Simulation summary

Q: What does ωB97X-D3(BJ) give for gaseous CoCp(CO)(py)⁺ (doublet, cation of: carbonyl(cyclopentadienyl)(pyridine)cobalt)?
A: The Hirshfeld partial charge on cobalt is 0.18 e, the Hirshfeld charge on the Cp ligand is 0.27 e, the Hirshfeld (stockholder) charge of bound CO is 0.14 e, the Hirshfeld charge of the py ligand is 0.41 e, the integrated spin density on the Co atom (Hirshfeld partitioning) is 0.96 and the Hirshfeld spin population of the cyclopentadienyl (Cp) group is 0.02.

Q: What does ωB97X-D3(BJ) give for gaseous Co(C2Me2)(CO)2(NO)⁺ (doublet, cation of: (2-butyne)dicarbonyl(nitrosyl)cobalt)?
A: The Hirshfeld partial charge on cobalt is 0.17 e, the Hirshfeld charge on the 2-butyne ligand is 0.33 e, the lowest CO ligand charge (Hirshfeld) is 0.17 e, the most positive stockholder (Hirshfeld) charge on a single carbon monoxide ligand is 0.19 e, the HPA charge on the NO ligand is 0.14 e and the integrated spin density on the Co atom (Hirshfeld partitioning) is 1.75.